Relaxed structures from a DFT study of these cases:
- methoxo(methyl)bis(methylcyclopentadienyl)hafnium adsorbed on a full inhibitor layer of aniline (bound by aniline → C6H6N* + ½ H2; 2.7 per nm²) on bare W(110)
- the reaction Hf(MeCp)2Me(OMe) → C14H19HfO* + H* (by C-H scission; Hf(MeCp)2Me(OMe) = methoxo(methyl)bis(methylcyclopentadienyl)hafnium) at a full inhibitor layer of aniline (bound by aniline → C6H6N* + ½ H2; 2.7 per nm²) on bare W(110)
- the reaction [C6H6N]* + Hf(MeCp)2Me(OMe) → Me* + [C6H6N]Hf(MeCp)2(OMe)* (Hf(MeCp)2Me(OMe) = methoxo(methyl)bis(methylcyclopentadienyl)hafnium) at a full inhibitor layer of aniline (bound by aniline → C6H6N* + ½ H2; 2.7 per nm²) on bare W(110)
- the reaction Hf(MeCp)2Me(OMe) → Hf(MeCp)2(OMe)* + Me* (Hf(MeCp)2Me(OMe) = methoxo(methyl)bis(methylcyclopentadienyl)hafnium) at a full inhibitor layer of aniline (bound by aniline → C6H6N* + ½ H2; 2.7 per nm²) on bare W(110)
- methoxo(methyl)bis(methylcyclopentadienyl)hafnium adsorbed on a full inhibitor layer of aniline (bound by aniline → C6H6N* + ½ H2; 2.7 per nm²), less one molecule per cell, on bare W(110)
- the reaction Hf(MeCp)2Me(OMe) → Hf(MeCp)2(OMe)* + Me* (Hf(MeCp)2Me(OMe) = methoxo(methyl)bis(methylcyclopentadienyl)hafnium) at a full inhibitor layer of aniline (bound by aniline → C6H6N* + ½ H2; 2.7 per nm²), less one molecule per cell, on bare W(110)

They can include metastable forms and reference structures, such as a clean host or a free molecule. Learned potentials proposed many of the starting structures, and made any amorphous part.

A slab (C32H38HfN3OW84), relaxed in r2SCAN+rVV10 with the first 42 atoms held:
159
Lattice="12.9382 0 0 -5.9863 11.47 0 0 0 27.5" pbc="T T F"
W 3.862 0.273 6
W 11.586 0.819 6
W 6.373 1.365 6
W 1.159 1.912 6
W 8.883 2.458 6
W 3.669 3.004 6
W -1.545 3.55 6
W 6.179 4.096 6
W 0.965 4.643 6
W 8.69 5.189 6
W 3.476 5.735 6
W -1.738 6.281 6
W 5.986 6.827 6
W 0.772 7.374 6
W 8.497 7.92 6
W 3.283 8.466 6
W -1.931 9.012 6
W 5.793 9.558 6
W 0.579 10.104 6
W -4.635 10.651 6
W 3.09 11.197 6
W 0 0 8.235
W 7.724 0.546 8.235
W 2.51 1.092 8.235
W 10.235 1.639 8.235
W 5.021 2.185 8.235
W -0.193 2.731 8.235
W 7.531 3.277 8.235
W 2.317 3.823 8.235
W 10.042 4.37 8.235
W 4.828 4.916 8.235
W -0.386 5.462 8.235
W 7.338 6.008 8.235
W 2.124 6.554 8.235
W -3.09 7.101 8.235
W 4.635 7.647 8.235
W -0.579 8.193 8.235
W 7.145 8.739 8.235
W 1.931 9.285 8.235
W -3.283 9.832 8.235
W 4.441 10.378 8.235
W -0.772 10.924 8.235
W 3.872 0.276 10.441
W -1.555 3.555 10.448
W 0.76 7.4 10.44
W 3.29 8.446 10.449
W 0.591 10.105 10.43
W 3.115 11.167 10.42
W 11.591 0.838 10.465
W 6.355 1.364 10.466
W 1.151 1.919 10.533
W 8.881 2.453 10.476
W 3.639 3.012 10.483
W 6.204 4.082 10.472
W 0.959 4.647 10.497
W 8.691 5.18 10.469
W 3.462 5.742 10.489
W -1.749 6.297 10.469
W 6 6.815 10.471
W 8.495 7.911 10.494
W -1.926 9.028 10.477
W 5.811 9.55 10.517
W -4.629 10.659 10.502
W 7.848 0.519 12.595
W 10.252 1.694 12.604
W 10.016 4.356 12.603
W 4.85 4.86 12.637
W -0.432 5.52 12.572
W -0.597 8.246 12.628
W -3.279 9.832 12.621
W 4.411 10.416 12.583
W 2.634 1.065 12.708
W 5.034 2.156 12.654
W -0.198 2.793 12.702
W 7.524 3.264 12.719
W 7.354 5.991 12.719
W 2.055 6.555 12.664
W -3.09 7.126 12.668
W 4.628 7.619 12.72
W 7.097 8.735 12.701
W 1.935 9.242 12.67
W -0.688 10.93 12.703
W 12.8 0.026 12.834
W 2.269 3.905 12.862
N 6.28 2.135 14.372
N 2.652 5.555 14.423
N 1.007 3.088 14.461
C 6.616 0.733 14.555
C 4.026 5.971 14.594
C -5.093 10.357 14.608
C -3.735 11.014 14.586
C 1.017 1.682 14.681
C 0.076 9.789 14.733
C 2.457 10.524 14.697
C 8.031 0.46 14.76
C 2.3 1.006 14.824
C 4.968 4.893 14.827
C 5.792 7.672 14.849
C 1.506 9.449 14.845
C -0.386 11.178 14.838
C 6.382 5.244 14.873
C 6.806 6.609 14.907
C 4.383 7.348 14.891
H 7.878 9.314 14.941
C -0.217 1.037 15.031
H -1.984 7.423 15.045
H 3.479 10.33 15.045
H -2.956 10.461 15.123
C 6.683 11.1 15.079
H 6.041 2.622 15.236
H 0.629 3.634 15.234
H -0.592 9.049 15.18
H 8.642 1.183 15.292
H 11.876 1.642 15.34
H 7.068 4.515 15.295
H 2.119 5.497 15.288
H 6.05 8.599 15.346
H 4.6 4.024 15.364
H 0.105 6.2 15.361
H 9.579 6.367 15.373
H 7.723 6.837 15.431
H 3.679 8.005 15.385
H 1.765 8.586 15.449
H 2.999 1.415 15.549
H 5.838 10.592 15.525
H -1.246 11.43 15.453
H -1.888 4.441 15.641
C -2.802 7.229 15.759
H -3.456 8.105 15.794
C -0.134 5.664 16.28
C -1.218 4.75 16.434
H 1.67 7.599 17.334
H -0.008 10.309 17.415
C 0.523 5.799 17.526
H 2.642 6.129 17.456
H -4.874 9.452 17.513
H 7.932 6.812 17.589
Hf -1.805 6.824 17.744
H -3.194 9.956 17.664
C -1.245 4.34 17.777
C 1.733 6.622 17.816
O -0.729 8.426 17.755
H 10.992 3.648 18.217
C -4.036 9.518 18.209
C -0.26 9.641 18.246
C 8.679 6.934 18.359
C -0.198 5.016 18.461
C -3.706 8.172 18.774
H 0.644 9.492 18.849
H 1.851 6.782 18.889
H -1.011 10.139 18.875
H 9.025 4.847 19.043
H -4.313 10.218 19
C 9.261 5.897 19.12
H 0.055 4.906 19.507
C -2.779 7.886 19.804
C -2.747 6.487 20.012
H -2.17 8.613 20.321
H -2.145 5.966 20.742

A slab (C32H38HfN3OW84), relaxed in r2SCAN+rVV10 with the first 42 atoms held:
159
Lattice="12.9382 0 0 -5.9863 11.47 0 0 0 27.5" pbc="T T F"
W 3.862 0.273 6
W 11.586 0.819 6
W 6.373 1.365 6
W 1.159 1.912 6
W 8.883 2.458 6
W 3.669 3.004 6
W -1.545 3.55 6
W 6.179 4.096 6
W 0.965 4.643 6
W 8.69 5.189 6
W 3.476 5.735 6
W -1.738 6.281 6
W 5.986 6.827 6
W 0.772 7.374 6
W 8.497 7.92 6
W 3.283 8.466 6
W -1.931 9.012 6
W 5.793 9.558 6
W 0.579 10.104 6
W -4.635 10.651 6
W 3.09 11.197 6
W 0 0 8.235
W 7.724 0.546 8.235
W 2.51 1.092 8.235
W 10.235 1.639 8.235
W 5.021 2.185 8.235
W -0.193 2.731 8.235
W 7.531 3.277 8.235
W 2.317 3.823 8.235
W 10.042 4.37 8.235
W 4.828 4.916 8.235
W -0.386 5.462 8.235
W 7.338 6.008 8.235
W 2.124 6.554 8.235
W -3.09 7.101 8.235
W 4.635 7.647 8.235
W -0.579 8.193 8.235
W 7.145 8.739 8.235
W 1.931 9.285 8.235
W -3.283 9.832 8.235
W 4.441 10.378 8.235
W -0.772 10.924 8.235
W 3.872 0.276 10.442
W 0.756 7.4 10.439
W 3.287 8.446 10.449
W 0.59 10.103 10.433
W 3.117 11.175 10.433
W 11.596 0.833 10.457
W 6.362 1.366 10.475
W 1.151 1.919 10.531
W 8.88 2.452 10.492
W 3.645 3.014 10.48
W -1.556 3.551 10.455
W 6.197 4.081 10.466
W 0.964 4.648 10.488
W 8.684 5.168 10.471
W 3.463 5.744 10.491
W -1.751 6.291 10.458
W 5.998 6.814 10.47
W 8.493 7.913 10.48
W -1.926 9.032 10.475
W 5.807 9.552 10.516
W -4.631 10.656 10.502
W 7.834 0.488 12.649
W 10.243 1.679 12.621
W 10.035 4.394 12.63
W 4.865 4.856 12.639
W -0.433 5.516 12.569
W -3.107 7.122 12.628
W -0.632 8.218 12.635
W -3.29 9.813 12.619
W 4.407 10.419 12.592
W 2.63 1.056 12.7
W 5.036 2.155 12.666
W -0.166 2.789 12.689
W 7.531 3.23 12.741
W 7.356 6.015 12.705
W 2.055 6.549 12.667
W 4.624 7.629 12.715
W 7.092 8.729 12.714
W 1.929 9.236 12.659
W -0.695 10.927 12.695
W 12.788 0.019 12.832
W 2.292 3.907 12.857
N 6.155 2.05 14.429
C 9.405 3.174 14.4
N 2.67 5.565 14.428
N 1.056 3.089 14.453
C 6.493 0.642 14.568
C 4.044 5.99 14.59
C -5.093 10.354 14.617
C -3.736 11.005 14.575
C 1.066 1.686 14.676
H 9.947 2.239 14.717
C 0.001 9.694 14.657
C 2.358 10.453 14.733
C 7.907 0.378 14.801
C 2.332 0.991 14.823
H 8.397 3.043 14.84
C 5.002 4.926 14.825
C 5.794 7.714 14.847
C 1.43 9.356 14.83
C -0.493 11.072 14.831
C 6.414 5.3 14.866
C 6.829 6.672 14.907
C 4.388 7.37 14.885
C -0.18 1.054 15.014
H 9.865 4.006 14.977
H -0.7 8.922 15.006
H 7.886 9.319 14.972
H 3.375 10.28 15.099
H -2.959 10.425 15.081
C 6.695 11.119 15.078
H 0.724 3.642 15.24
H 11.927 1.67 15.335
H 5.947 2.533 15.303
H 7.091 4.583 15.315
H -1.091 4.674 15.27
H 2.125 5.553 15.291
H 6.03 8.647 15.343
H 8.462 1.065 15.429
H 4.649 4.065 15.386
H 7.757 6.913 15.415
H 3.674 8.014 15.383
H 3.057 1.392 15.528
H 1.678 8.499 15.45
H 5.84 10.632 15.528
H -1.346 11.295 15.463
H -0.278 7.136 15.828
C -0.792 5.023 16.256
O -3.159 7.472 16.406
C -0.334 6.336 16.55
H -1.897 9.094 16.757
C -2.724 8.527 17.205
H 7.322 5.842 17.305
H 8.639 3.493 17.358
C -0.711 4.27 17.466
H -3.535 9.208 17.486
H -0.984 3.229 17.581
Hf -2.473 6.033 17.651
C -0.036 6.399 17.938
C 8.766 4.312 18.052
C 8.036 5.531 18.054
H -2.307 8.163 18.211
C -0.242 5.111 18.5
H 0.349 7.258 18.47
H 7.549 8.187 18.634
C 8.455 6.313 19.145
C 9.613 4.326 19.193
H 10.276 3.531 19.495
C 7.908 7.653 19.516
C 9.468 5.583 19.843
C 0.051 4.718 19.91
H 1.103 4.435 20.014
H -4.286 8.274 20.018
H -0.547 3.862 20.225
H 7.061 7.542 20.198
H -0.139 5.54 20.602
H -2.995 5.886 20.764

A slab (C32H38HfN3OW84), relaxed in r2SCAN+rVV10 with the first 42 atoms held:
159
Lattice="12.9382 0 0 -5.9863 11.47 0 0 0 27.5" pbc="T T F"
W 3.862 0.273 6
W 11.586 0.819 6
W 6.373 1.365 6
W 1.159 1.912 6
W 8.883 2.458 6
W 3.669 3.004 6
W -1.545 3.55 6
W 6.179 4.096 6
W 0.965 4.643 6
W 8.69 5.189 6
W 3.476 5.735 6
W -1.738 6.281 6
W 5.986 6.827 6
W 0.772 7.374 6
W 8.497 7.92 6
W 3.283 8.466 6
W -1.931 9.012 6
W 5.793 9.558 6
W 0.579 10.104 6
W -4.635 10.651 6
W 3.09 11.197 6
W 0 0 8.235
W 7.724 0.546 8.235
W 2.51 1.092 8.235
W 10.235 1.639 8.235
W 5.021 2.185 8.235
W -0.193 2.731 8.235
W 7.531 3.277 8.235
W 2.317 3.823 8.235
W 10.042 4.37 8.235
W 4.828 4.916 8.235
W -0.386 5.462 8.235
W 7.338 6.008 8.235
W 2.124 6.554 8.235
W -3.09 7.101 8.235
W 4.635 7.647 8.235
W -0.579 8.193 8.235
W 7.145 8.739 8.235
W 1.931 9.285 8.235
W -3.283 9.832 8.235
W 4.441 10.378 8.235
W -0.772 10.924 8.235
W 3.872 0.277 10.443
W 0.757 7.401 10.439
W 3.288 8.445 10.449
W 0.589 10.101 10.436
W 3.117 11.174 10.433
W 11.594 0.833 10.454
W 6.361 1.365 10.476
W 1.15 1.919 10.53
W 8.879 2.452 10.491
W 3.645 3.013 10.478
W -1.557 3.551 10.455
W 6.198 4.081 10.467
W 0.965 4.646 10.487
W 8.683 5.167 10.474
W 3.464 5.743 10.489
W -1.749 6.291 10.456
W 6.001 6.812 10.471
W 8.492 7.914 10.479
W -1.925 9.033 10.478
W 5.807 9.553 10.516
W -4.631 10.659 10.501
W 7.833 0.489 12.647
W 10.239 1.681 12.616
W 10.037 4.397 12.63
W 4.867 4.853 12.631
W -0.434 5.519 12.567
W -3.102 7.123 12.619
W -0.634 8.217 12.65
W -3.287 9.816 12.619
W 4.405 10.418 12.593
W 2.625 1.062 12.699
W 5.035 2.151 12.666
W -0.167 2.788 12.691
W 7.53 3.233 12.748
W 7.366 6.014 12.719
W 2.057 6.549 12.661
W 4.633 7.623 12.718
W 7.093 8.737 12.709
W 1.927 9.23 12.665
W -0.695 10.923 12.701
W 12.779 0.023 12.829
W 2.293 3.905 12.852
N 6.152 2.051 14.431
C 9.414 3.154 14.392
N 2.696 5.54 14.404
N 1.037 3.118 14.463
C 6.493 0.644 14.57
C 4.065 5.971 14.576
C -5.119 10.384 14.608
C -3.759 11.029 14.565
C 1.045 1.715 14.685
H 9.953 2.218 14.704
C 0.011 9.689 14.673
C 2.371 10.47 14.72
C 7.91 0.39 14.798
C 2.311 1.015 14.82
C 5.014 4.902 14.824
C 5.808 7.692 14.846
C 1.447 9.368 14.828
C -0.486 11.069 14.837
H 8.422 3.053 14.87
H 9.925 3.985 14.92
C 6.42 5.272 14.903
C 6.83 6.638 14.928
C 4.4 7.352 14.88
C -0.203 1.083 15.013
H 7.844 9.347 14.956
H -0.669 8.912 15.065
H 3.389 10.3 15.089
H -2.979 10.454 15.074
C 6.671 11.147 15.075
H 0.657 3.673 15.229
H 11.909 1.7 15.343
H 5.936 2.528 15.306
H 2.175 5.46 15.276
H 6.047 8.621 15.35
H 8.462 1.079 15.426
H 4.643 4.038 15.368
H 7.091 4.56 15.369
H 3.686 7.994 15.381
H 3.037 1.407 15.528
H 0.598 6.803 15.457
H 7.737 6.876 15.463
H 1.711 8.533 15.467
H 5.819 10.658 15.529
H -1.349 11.292 15.453
H -1.532 5.279 15.556
H -3.433 8.214 15.908
C 0.301 6.246 16.338
C -0.846 5.409 16.385
H 9.196 5.753 16.932
C -3.384 7.958 16.96
H 0.836 10.448 17.279
H -2.197 10.616 17.315
C 9.365 6.654 17.505
H 2.299 7.864 17.502
H -3.93 10.817 17.549
C 0.948 6.198 17.601
C -0.928 4.854 17.677
H 3.089 6.3 17.692
Hf -1.232 7.339 17.893
H -1.706 4.199 18.04
C 2.214 6.89 17.985
C -3.035 10.344 17.962
C -3.207 8.864 18.052
O -0.186 8.916 18.179
C 0.543 10.101 18.276
C 0.151 5.371 18.449
H -0.053 10.886 18.757
C -3.423 6.734 18.904
H 1.45 9.945 18.87
H -2.846 10.769 18.949
H 2.265 7.046 19.064
C -3.2 8.099 19.238
H 0.389 5.106 19.469
H 9.446 5.914 19.604
H -3.055 8.492 20.234

A slab (C32H38HfN3OW84, net moment 1 μB), relaxed in r2SCAN+rVV10 with the first 42 atoms held:
159
Lattice="12.9382 0 0 -5.9863 11.47 0 0 0 27.5" pbc="T T F"
W 3.862 0.273 6
W 11.586 0.819 6
W 6.373 1.365 6
W 1.159 1.912 6
W 8.883 2.458 6
W 3.669 3.004 6
W -1.545 3.55 6
W 6.179 4.096 6
W 0.965 4.643 6
W 8.69 5.189 6
W 3.476 5.735 6
W -1.738 6.281 6
W 5.986 6.827 6
W 0.772 7.374 6
W 8.497 7.92 6
W 3.283 8.466 6
W -1.931 9.012 6
W 5.793 9.558 6
W 0.579 10.104 6
W -4.635 10.651 6
W 3.09 11.197 6
W 0 0 8.235
W 7.724 0.546 8.235
W 2.51 1.092 8.235
W 10.235 1.639 8.235
W 5.021 2.185 8.235
W -0.193 2.731 8.235
W 7.531 3.277 8.235
W 2.317 3.823 8.235
W 10.042 4.37 8.235
W 4.828 4.916 8.235
W -0.386 5.462 8.235
W 7.338 6.008 8.235
W 2.124 6.554 8.235
W -3.09 7.101 8.235
W 4.635 7.647 8.235
W -0.579 8.193 8.235
W 7.145 8.739 8.235
W 1.931 9.285 8.235
W -3.283 9.832 8.235
W 4.441 10.378 8.235
W -0.772 10.924 8.235
W 3.872 0.277 10.443
W 0.757 7.401 10.439
W 3.287 8.446 10.448
W 0.589 10.101 10.437
W 3.116 11.174 10.432
W 11.594 0.833 10.453
W 6.361 1.365 10.475
W 1.15 1.919 10.529
W 8.879 2.452 10.491
W 3.645 3.013 10.477
W -1.557 3.551 10.455
W 6.199 4.081 10.467
W 0.964 4.647 10.488
W 8.684 5.167 10.473
W 3.463 5.743 10.489
W -1.748 6.292 10.457
W 6.001 6.813 10.471
W 8.492 7.914 10.48
W -1.926 9.032 10.478
W 5.807 9.552 10.516
W -4.631 10.658 10.502
W 7.832 0.488 12.647
W 10.238 1.679 12.616
W 10.038 4.396 12.629
W 4.869 4.854 12.631
W -0.433 5.519 12.569
W -3.103 7.123 12.621
W -3.29 9.817 12.621
W 4.405 10.419 12.591
W 2.625 1.063 12.698
W 5.034 2.153 12.665
W -0.165 2.786 12.691
W 7.53 3.233 12.748
W 7.366 6.014 12.717
W 2.058 6.549 12.661
W 4.63 7.625 12.714
W -0.634 8.22 12.65
W 7.093 8.735 12.713
W 1.927 9.233 12.663
W -0.696 10.923 12.699
W 12.78 0.022 12.826
W 2.295 3.905 12.853
N 6.156 2.057 14.428
C 9.415 3.152 14.39
N 2.697 5.539 14.401
N 1.037 3.125 14.463
C 6.491 0.649 14.568
C 4.063 5.976 14.574
C -5.12 10.386 14.612
C -3.761 11.033 14.566
C 1.043 1.722 14.685
H 9.952 2.213 14.7
C -0.005 9.699 14.689
C 2.359 10.468 14.729
C 7.906 0.39 14.798
C 2.308 1.019 14.818
C 5.02 4.914 14.823
C 5.794 7.708 14.846
C 1.43 9.373 14.834
C -0.492 11.081 14.838
H 8.423 3.052 14.867
H 9.928 3.978 14.924
C 6.424 5.293 14.901
C 6.823 6.662 14.925
C 4.39 7.358 14.877
C -0.204 1.088 15.009
H 7.846 9.354 14.972
H -0.683 8.93 15.093
H 3.375 10.293 15.098
H -2.983 10.458 15.076
C 6.669 11.152 15.072
H 0.653 3.68 15.227
H 11.909 1.704 15.343
H 5.943 2.535 15.304
H 2.172 5.464 15.272
H 8.459 1.077 15.427
H 4.656 4.05 15.372
H 7.1 4.587 15.37
H 3.671 7.994 15.376
H 6.026 8.638 15.352
H -1.36 11.316 15.443
H 3.032 1.412 15.528
H 0.591 6.791 15.468
H 7.728 6.907 15.461
H 1.691 8.532 15.466
H 5.818 10.665 15.53
H -1.518 5.237 15.573
H -3.303 8.205 15.831
C 0.313 6.214 16.341
C -0.819 5.357 16.39
H 9.248 5.736 16.797
C -3.315 7.934 16.882
H -2.146 10.573 17.319
C 9.392 6.624 17.394
H 0.715 10.488 17.367
H 2.302 7.841 17.519
H -3.881 10.798 17.529
C 0.979 6.15 17.595
H 3.122 6.285 17.643
C -0.877 4.782 17.674
Hf -1.215 7.278 17.933
C -3 10.3 17.943
H -1.646 4.119 18.041
C 2.244 6.85 17.972
C -3.195 8.82 17.995
O -0.171 8.859 18.247
C 0.21 5.294 18.434
C 0.521 10.061 18.359
C -3.485 6.681 18.801
H 1.482 9.906 18.862
H -2.822 10.7 18.942
H -0.054 10.791 18.942
H 2.315 6.974 19.054
C -3.269 8.038 19.166
H 0.458 5.023 19.45
H 9.335 5.853 19.483
H -3.174 8.415 20.174
